First-principles data

AgAlAs2P2 (space group C2), at 0.5 gigapascals
functional: PBEsol
theoretical direct gap Eg,dir: 1.136 eV

Sc5InAlN7 (space group Cm), (001) biaxial strain, ε = -2.4%
functional: PET-OMat-S (machine-learned potential)
mean atomic volume: 10.9 Å³/atom

Rb2Sn2O3 (space group R-3m)
functional: PBE
frequency of the lowest Γ-point optical mode (negative values denote imaginary frequencies): 29.81 cm-1

Os4Li3Si3 (space group C2/m)
functional: PET-MAD-S 1.6 (machine-learned potential)
E_form: -0.12 eV per atom